DFT results

- Al_i in a-SiN:H ([H] = 20 at.%), charge state +2, E_F at midgap, averaged over the lowest-energy site of each cell: r2SCAN+rVV10 on r2SCAN geometries (remark: not checked against measurements; the glass is a bond-switching model; charge or spin leaves the guest in some cells; the guest binds to a flaw of the glass in some cells) heat of solution relative to bulk Al 1.43 eV, solution energy (atomic Al reference) -2.31 eV